Compound; Symmetry; System; Theory; Remark; Result
reaction W((CH3)3CN)2(N(CH3)2)2(g) + 5 SiH2Cl2(g) → WSi2(s) + 2 CH3C(CH2)CH3(g) + 2 CH3NCH2(g) + 3 SiCl2(g) + 2 H2(g) + 4 HCl(g) + 2 NH3(g); -; -; ωB97M(2) with measured sublimation enthalpies and rev-vdW-DF2's formation energy of the solid; the same calculation in ωB97M-V missed its lab check; ΔH(298 K) of reaction 9.18 eV
amorphous 5:1:6 indium-gallium-zinc oxide; -; "In atom (bonded to 5 O; 3.97 Å from the defect) at an O vacancy holding two H (charge +2; as one H on metal and a hydroxyl; the missing O was bonded to 3 In; nearest metals In at 2.0 Å, In at 2.3 Å, In at 2.6 Å, In at 2.9 Å and In at 3.3 Å)"; r2SCAN meta-GGA; "such values missed their lab check, which had only other elements; a learned potential made the glass"; "indium-115 quadrupolar coupling C_Q 158 MHz; quadrupolar asymmetry 0.54"
Ge(100)-(2×1) slab fully Cl-capped at the dimers, one Cl per dimer atom; -; "etch step (*Ge)2GeCl2 + Cl2(g) → (*Ge)GeCl3 + *GeCl (Cl2 breaking the Ge-Ge back bond; once the site has reacted with 1 Cl2), lateral cell area of 1.28 nm²"; r2SCAN+rVV10; includes the strain of a crowded layer; "Ge-Cl distance at the transition state (a bond that the reaction forms, shorter of two) 2.98 Å; Ge-Cl distance at the transition state (a bond that the reaction forms, longer of two) 4.41 Å; Cl-Cl interatomic distance at the saddle point, a bond the reaction breaks 2.09 Å; Ge-Ge interatomic distance at the saddle point, a bond the reaction breaks 2.75 Å; lower limit of the imaginary vibrational frequency at the transition state 31 cm-1"
gaseous NbOBr3; -; name: tribromooxoniobium; ωB97M-V//ωB97X-D3(BJ); -; "energy change on structural relaxation of the cation after vertical ionization -0.40 eV; E(anion, optimized) − E(anion, neutral geometry) -0.51 eV"
the gas-phase reaction Si(tBu)Cl3 → SiHCl3 + Me2C=CH2; -; -; transition-state theory on PBE0-D3(BJ); not checked against measurements; "log10 of the first-order rate coefficient at the high-pressure limit, in s⁻¹, at 200 °C -22.9; log10 of the first-order rate coefficient at the high-pressure limit, in s⁻¹, at 300 °C -16.6; log10 of the first-order rate coefficient at the high-pressure limit, in s⁻¹, at 400 °C -12.1"
α-quartz SiO2; P3_221; Cd substitutional on Si (Cd_Si), net magnetization 0 μB (q = 0), 1 μB (q = -1); DD-r2SCAN; it has rearranged away from the named sites; "mass-weighted lattice relaxation ΔQ between the 0 and -1 charge states 16.42 amu^½ Å; ΔR_max between charge states 0 and -1 1.72 Å"
gaseous ZrF3(NH2); -; name: amidotrifluorozirconium; binary-encounter-Bethe (BEB) theory on Hartree-Fock orbitals with an ωB97M-V threshold; "not checked against measurements; Hartree-Fock's electronic state may differ from DFT's"; "⟨σ_ion v⟩ for Maxwellian electrons at kT_e = 2 eV 7.9e-17 m³/s; ⟨σ_ion v⟩ for Maxwellian electrons at kT_e = 3 eV 7.5e-16 m³/s; ⟨σ_ion v⟩ for Maxwellian electrons at kT_e = 5 eV 6e-15 m³/s; ⟨σ_ion v⟩ for Maxwellian electrons at kT_e = 10 eV 4e-14 m³/s"
otherwise uncovered (10-10) surface of GaN; -; "reaction NH3(g) + CH3* → NH2* + CH4(g) (exchange with a surface group; the molecule's H atom bonds to the surface group's C atom, and the rest of the molecule stays on the surface) at a surface Al atom next to N, adjacent N-H group, surface supercell of 1.32 nm²"; transition-state theory on HSE06-D3(BJ)//r2SCAN+rVV10; not checked against measurements; "common logarithm of the barrier-crossing frequency per free site, in s⁻¹, from the gas at 1 Torr and 700 °C 3.2; common logarithm of the barrier-crossing frequency per free site, in s⁻¹, from the gas at 1 Torr and 900 °C 3.0; common logarithm of the barrier-crossing frequency per free site, in s⁻¹, from the gas at 1 Torr and 1100 °C 2.9; log10[k(700 °C)/s⁻¹], starting from the adsorbed state 6.4; log10[k(900 °C)/s⁻¹], starting from the adsorbed state 7.5; log10[k(1100 °C)/s⁻¹], starting from the adsorbed state 8.3"
a-Hf2Si2O5N2; -; reaction Si-N + HF → Si-F + H-N of one molecule with one Si-N bond, at one 1.7 Å bond picked as typical, with the attacked Si bonded to 2 O and 2 N, and the leaving N to 3 Si at angles of 122° and 123° to the bond, at the transition state; r2SCAN+rVV10; "a learned potential made the glass; the attacked bond doesn't fully break; a higher saddle may lie on the way"; "Bader charge on the attacked Si atom 3.18 e; q_Bader(leaving N) -2.18 e; Bader charge of the molecule-derived F -0.82 e; QTAIM charge of the transferred H atom 0.56 e"
a-HfO2 with a surface OH coverage of 6.7 per nm²; -; "dimethylbis(methylcyclopentadienyl)hafnium adsorbed on a full inhibitor layer of aniline (bound by aniline + OH* → C6H6N* + H2O; 4.2 per nm²), less one molecule per cell,, lateral cell area: 1.19 nm²"; transition-state theory on ωB97M-V//r2SCAN+rVV10; "not checked against measurements; one patch of a glass that a learned potential made; with estimated vibrations"; "activation energy of non-dissociative desorption at 250 °C (Arrhenius) 0.87 eV; lg(k_des/s⁻¹), molecular desorption, T = 150 °C 8.0; lg(k_des/s⁻¹), molecular desorption, T = 250 °C 10.0; lg(k_des/s⁻¹), molecular desorption, T = 350 °C 11.3"
gas-phase dissociation AlH2(OSiH3)⁺ → AlH2 + SiH3O⁺ (rearranged); -; -; ωB97M-V//ωB97X-D3(BJ); not checked against measurements; energy change on dissociation at 0 K 1.66 eV
NF3 on the 2×1 reconstructed Si(100) surface terminated by one H per dimer atom; -; non-dissociative adsorption, θ = 0.85 nm⁻²; RPBE-D3//r2SCAN+rVV10; "not checked against measurements; at best metastable, as a reacted form is lower in r2SCAN+rVV10"; binding energy to the surface (negative if bound) -0.06 eV
gaseous GeHEt; -; name: ethylhydridogermanium; ωB97X-D3(BJ); -; "Ge partial atomic charge (Hirshfeld) 0.23 e; Hirshfeld (stockholder) charge of the terminal H directly attached to the central Ge -0.11 e; Hirshfeld partial charge on the ethyl (Et) ligand -0.13 e"
gas-phase reaction Si(CH3)3(OCH3) + cyclo[OSiH2OSiH2OSiH2] → Si(CH3)3(OSiH2OSiH2OSiH2OCH3); -; "second reactant: a molecular model of a siloxane ring of three Si; surface modeled: silica"; ωB97X-D3(BJ); -; "internuclear distance R(Si-O) of the ruptured bond in the reaction product 3.71 Å; Mayer bond order (MBO) of the cleaved Si–O bond in the product 0.00; Si-O distance (shorter new bond in the product) 1.63 Å; Si-O Mayer bond order (shorter new bond in the product) 1.19; Si-O distance (longer new bond in the product) 1.66 Å; Si-O Mayer bond order (longer new bond in the product) 1.02"
clean Ru(0001); -; "reaction SiH3(NiPr2) → SiH2(NiPr2)* + H* (SiH3(NiPr2) = (diisopropylamino)silane) at a full inhibitor layer of (dimethylamino)trimethylsilane (bound by SiMe3(NMe2) → SiC5H14N* + ½ H2; 1.9 per nm²), less one molecule per cell,, lateral cell area: 1.57 nm²"; rev-vdW-DF2//r2SCAN+rVV10; not checked against measurements; reaction energy from the separated reactants to the adsorbed products -3.51 eV
CH3NC(CH2)NCH3 on the Si-terminated (111) surface of CoSi2 precovered with 5.4 Cl/nm²; -; simulation cell of 1.12 nm² in the surface plane; RPBE//rev-vdW-DF2; "the same calculation in rev-vdW-DF2 missed its lab check on clean surfaces; the surface itself rearranges; the layer has a lower arrangement that the search missed"; "formation energy (gas-phase references: CH4, NH3, H2) 4.97 eV; shift in adsorption energy vs. the clean surface (positive if weaker) -0.81 eV"
α-Al2O3; -; H–vacancy complex (H_i–V_O), charge -3, C1 symmetry, local vibrational mode: the highest of 3; r2SCAN meta-GGA; -; "ω_harm 1957 cm-1; harmonic frequency with the defect's H replaced by D 1403 cm-1"
outward N diffusion at Al3Sc(111) (Al/Sc termination); -; N adlayer at 4.6 at./nm² (4 at./cell), only the most weakly held atom starting below the surface, from its energetically preferred site within a depth of 2.15 Å to its preferred surface site; RPBE on rescaled rev-vdW-DF2 geometries; not checked against measurements; overall ΔE‡ (no ZPE correction) 0.66 eV
NiAl; Pm-3m; substrate-free layer, 1.82 nm thick, parallel to the (110) plane, 9 layers of atoms, upper face decorated with ordered hydrogen adatoms at an areal density of 8.6 nm⁻²; PBEsol on rescaled r2SCAN geometries; -; Fermi-level DOS normalized per conductor atom 0.421 states/(eV atom)
Ta/1H-MoS2 free-standing monolayer with a four-S vacancy cluster made of two adjacent empty columns (one Ta atom); -; at its final position after adsorption; r2SCAN+rVV10; -; "q_Bader(Ta) 0.93 e; site-projected moment of Ta (Hirshfeld scheme) 0.02 Bohr magnetons; total magnetisation 1 Bohr magnetons; shortest tantalum–molybdenum distance 2.50 Å; shortest tantalum–sulfur distance 2.58 Å"
solution-phase Si-Si bond oxidation of Si(SiH3)2(OH)-SiH3 (Si cluster model, oxidizer: H2O2, solvent: water); -; stepwise oxidative pathway, 1 M etchant, 6 added explicit waters; PBE0-D3(BJ)/SMD//B3LYP-D4; this method missed its lab check; "complexation free energy at 25 °C (reactant complex minus separated reactants) 15.6 kJ/mol; G_rel of the 1st TS (Si–O formation with 2-fold H transfer, 25 °C, separated reactants as reference) 78.3 kJ/mol; G(adduct intermediate) − G(separated reactants) at 25 °C 82.6 kJ/mol; G_rel of TS2 (Si–O formation, Si–Si and O–O scission, 2 × H transfer, 25 °C, zero at isolated reactants) 74.7 kJ/mol; free energy of the product complex with respect to the isolated reactants at 25 °C -475.4 kJ/mol"
gaseous Mo(OEt); -; name: ethoxomolybdenum; ωB97M-V//ωB97X-D3(BJ); not checked against measurements; "vertical ionization potential 7.17 eV; adiabatic ionisation potential (AIP) 7.01 eV; EA (vertical) 0.69 eV; EA_ad 0.76 eV; anion vertical detachment energy 0.77 eV"
Nb–Au pair (neutral atoms, isolated); -; lowest state found, impact parameter b = 0, vs. Ecm; scalar-relativistic ωB97M-V; not checked against measurements; "turning-point distance for a collision energy of 1 eV 1.982 Å; turning-point distance for a collision energy of 3 eV 1.884 Å; turning-point distance for a collision energy of 10 eV 1.694 Å; turning-point distance for a collision energy of 30 eV 1.466 Å; turning-point distance for a collision energy of 100 eV 1.200 Å; turning-point distance for a collision energy of 300 eV 0.967 Å"
the reaction O2* → 2 O* on Al/Rh-terminated RhAl(110); -; -; optB88-vdW//rev-vdW-DF2; "the same calculation in rev-vdW-DF2 missed its lab check; it probably has a faster way to split"; "transition-state energy relative to the adsorbed reactant 0.00 eV; TS energy vs. gas-phase reactant -1.65 eV"
bcc molybdenum (110) junction containing 55.2 oxygen atoms per square nanometre at the interface; -; stacking from bottom to top, close-packed rows parallel; r2SCAN + Landauer transport; "this method missed its lab check on sharp joins of pure metals; an idealized interface; a lower structure may exist"; "spin-up areal resistance 22.0 fΩ m²; AR_↓ 68.9 fΩ m²"
the reactant complex of the gas-phase oxidative addition Mo(CH2CHCH2)Cp(CO) + CH3CH2I → Mo(CH2CHCH2)(C2H5)CpI(CO); -; singlet; r2SCAN-D4//ωB97X-D3(BJ); not checked against measurements; H(298 K) − ΣH(free reactants, 298 K) -98.1 kJ/mol
gas-phase dissociative ionization e⁻ + NiH(dmap) → Ni(dmap) + H⁺ + 2 e⁻; -; dmap: 1-dimethylamino-2-propoxo; B2GP-PLYP-D3(BJ)//ωB97X-D3(BJ); "not checked against measurements; spin-contaminated; an electronic state is unsure"; thermochemical threshold at 0 K 16.95 eV
amorphous InGaZnO4; -; O atom (bonded to 2 In and 1 Zn at 2.04 to 2.10 Å), quenched structure 5, no defects; r2SCAN with semicore states; "such values missed their lab check; a learned potential made the glass"; nuclear quadrupole coupling constant C_Q of ¹⁷O 3.81 MHz
hcp Hf; -; -; optB88-vdW; -; change in equilibrium volume relative to rev-vdW-DF2 0.7 %
Ga- and F-doped o-ZrO2 (Pca2₁), Ga on 3.12% of cation sites and F on 1.56% of anion sites; -; stress-free, single Zr31GaO63F special quasirandom structure, collective polarization reversal through the Pbcm intermediate with oxygen crossing the cation planes; r2SCAN meta-GGA; not checked against measurements; "polarisation switching barrier 135.2 meV per formula unit; reaction energy of polarization switching, E_final − E_initial, without dopant rearrangement 0.1 meV per formula unit; spontaneous polarization Ps (half the switched charge along c) 69.9 μC cm⁻²"
an extra La atom in fluorosilicate glass (SiOF) with 7% F; -; charge +1, mean over cells; r2SCAN meta-GGA; the glass is a bond-switching model; "q_Bader(La) at the starting point of migration 2.25 e; total magnetic moment in the initial state of migration 0 Bohr magnetons; minimum La–neighbour separation at the beginning of the migration path 2.06 Å; E_strain of the glass (initial state of migration) 9.40 eV"
La-doped layered hexagonal Al0.67Sc0.33N (16.7% of cation sites, layers held flat); -; in-plane lattice fixed to that of wurtzite (0001) at +2% biaxial strain, one Al24Sc16La8N48 special quasirandom structure; HSE06 on r2SCAN+rVV10 geometries; not checked against measurements; "ΔEv (Ev minus that of the wurtzite film, anion-referenced) 0.60 eV; conduction band minimum relative to that of the wurtzite film, aligned at the anions -0.51 eV"